crystal  symmetry  method  calculated widest gap near the Fermi level [eV]  calculated gap between filled and empty levels [eV]
GeNO2  Pm  HSE06+D3(BJ)  4.973  4.973